Computed values

Q: What does r2SCAN meta-GGA give for a single GeS sheet adopting the SnS crystal structure (zigzag-direction strain of -2%, laterally clamped, geometry optimization from a polar state) (remark: not checked against measurements)?
A: The lattice constant along the armchair axis is 4.690 Å, the lattice constant along the zigzag axis is 3.465 Å, the thickness between its outer atomic planes is 2.62 Å, the polar displacement of the metals along the armchair axis is 0.729 Å, the in-plane 2D polarization is 577 pC/m and the effective charge of a metal atom over its polar displacement is 4.0 e.